First-principles data

Q: What does r²SCAN+U give for GeMoO4 (space group Cmmm)?
A: The crystallographic density D_x is 6.19 g/cc and the decomposition energy (negative if stable) is 29 meV atom⁻¹.

Q: What does the study of a defect (r²SCAN, against HSE06's band edges) give for O vacancy in NdTaO4 (space group P21/c)?
A: The ΔE_f of the defect at midgap under optimal growth conditions for its formation is -1.24 eV.

Task: estimate the hybrid DFT (HSE06) result for Pb2TiOF6 (space group C2/m).
Answer: calculated smallest direct gap 4.36 eV and calculated E_gap with SO coupling 4.33 eV

Task: estimate the the study of a defect (r²SCAN, against HSE06's band edges) result for H_i in chalcopyrite BeCN2.
Answer: ΔE_f of the defect at midgap under optimal growth conditions for its formation 3.50 eV

Task: estimate the r²SCAN+rVV10 result for LiIn2Al2Sb3Te2 (space group I-4m2).
Answer: volume 31.4 Å³ per atom

Task: estimate the DFT (r2SCAN) result for Ru10Ir17 (space group F-43m).
Answer: bulk modulus K 362 GPa

Task: estimate the r²SCAN+rVV10 result for ZnI2 (space group P1).
Answer: volume 36.0 Å³ per atom

Task: estimate the DFT (r2SCAN) result for Ra3MgAu5 (space group Pmmn).
Answer: crystallographic density D_x 10.19 g/cc, decomposition energy (negative if stable) 2 meV atom⁻¹, atomisation energy per atom 3.28 eV atom⁻¹ and electronic DOS g(E_F) 0.45 per eV per atom

Q: What does DFT (r2SCAN) give for V3C (space group Cmcm)?
A: The formation energy per atom is -0.40 eV atom⁻¹.

Task: estimate the r²SCAN+rVV10 result for Sr4GeTe2 (space group I-42d).
Answer: crystallographic density D_x 4.75 g/cc, decomposition energy (negative if stable) 39 meV atom⁻¹ and atomisation energy per atom 3.82 eV atom⁻¹

Task: estimate the r²SCAN, against HSE06's band edges result for Cl_i in ScAlO3 perovskite.
Answer: depth of the donor charge transition level from the CBM 3.63 eV, acceptor CTL w.r.t. VBM 2.94 eV and min(E_T − E_V, E_C − E_T) for the deepest defect level 2.94 eV

Q: What does DFT (r2SCAN) give for the (311) surface of MgCu2-type GdAl2?
A: The surface energy γ is 1.34 J/m².

Q: What does DFT (r2SCAN) give for the (0001) surface of ErAl3Ge3 (space group R-3)?
A: The surface energy γ is 0.93 J/m².

Task: estimate the DFT (r2SCAN) result for NbO(AsO4) (space group P4/n).
Answer: crystallographic density D_x 4.67 g/cc, decomposition energy (negative if stable) -49 meV atom⁻¹ and atomisation energy per atom 5.47 eV atom⁻¹

Task: estimate the DFT (r2SCAN) result for Ba3MgAu4 (space group Cmcm).
Answer: calculated energy gap 0.00 eV

Q: What does full matrix elements in PBEsol, on HSE06's bands give for BeAl2SiP4 (space group Pc) (carriers: holes)?
A: The full-matrix-element hole mobility is 200 cm² V⁻¹ s⁻¹.

Q: What does DFT (r2SCAN) give for the (0001) surface of YBiW2N6 (space group R3) (remark: may be polar)?
A: The surface energy γ is 1.39 J/m².

Q: What does r²SCAN+rVV10 give for the (213) surface of TiSn6O8 (space group I-4)?
A: The surface energy γ is 0.59 J/m².

Task: estimate the DFT (r2SCAN) result for ScHfAl (space group Cmmm) (no spin).
Answer: volume 20.5 Å³ per atom

Task: estimate the DFT (r2SCAN) result for Sc4TeS5 (space group C2).
Answer: crystallographic density D_x 3.43 g/cc, decomposition energy (negative if stable) 79 meV atom⁻¹ and atomisation energy per atom 5.31 eV atom⁻¹

Q: What does RPBE give for the (100) surface of Mo3N (space group Amm2) (slab: large)?
A: The ΔE_H (RPBE) is -0.52 eV, the ΔE_N (RPBE) is -0.45 eV and the difference in energy of adsorption (H minus N) at the GGA-RPBE level is -0.08 eV.

Task: estimate the r²SCAN+rVV10 result for Cs4Sb4TeSe4S3 (space group P-1).
Answer: volume 34.9 Å³ per atom

Q: What does DFT (r2SCAN) give for CeTh6ZrO16 (space group R-3m)?
A: The electronic part of the relative permittivity at the r²SCAN level is 4.93.

Q: What does r²SCAN+rVV10 give for the (0001) surface of CsPt3In5Ga (space group P-3m1)?
A: The work function Φ is 2.36 eV.

Task: estimate the DFT (r2SCAN) result for BiAsO3 (space group I4_1md).
Answer: volume 17.2 Å³ per atom

Q: What does the study of a defect in HSE06 (on r²SCAN's structures) give for F on O's site in Li2Cr2O7 (space group C2/c)?
A: The HSE06 depth of the defect's deepest level from the nearer band edge is 1.62 eV and the dopant donor level below the CBM (HSE06) is 2.19 eV.

Q: What does r²SCAN+rVV10 give for Vac_As (q = 0) in (As2H4)(H2S)6(As4S4)4 (space group P-1) (As-rich)?
A: The E_f is 0.84 eV.

Task: estimate the DFT (r2SCAN) result for La3MgGa3Ge2O14 (space group P321).
Answer: crystallographic density D_x 5.56 g/cc, decomposition energy (negative if stable) 36 meV atom⁻¹ and atomisation energy per atom 5.70 eV atom⁻¹

Q: What does DFT (r2SCAN) give for the (21-30) surface of Zr4GaSb (space group P-6m2)?
A: The surface energy γ is 1.51 J/m².

Q: What does hybrid DFT (HSE06) give for Ba3CuScZrO7 (space group P4/nmm)?
A: The calculated smallest direct gap is 3.72 eV and the calculated E_gap with SO coupling is 3.63 eV.

Q: What does DFT (r2SCAN) give for NiGeSi2P4 (space group I-42m)?
A: The magnetic moment is 0.00 μB/atom.

Task: estimate the r²SCAN+rVV10 result for Li3Sb(OH)6Cl2 (space group P321).
Answer: magnetic moment 0.00 μB/atom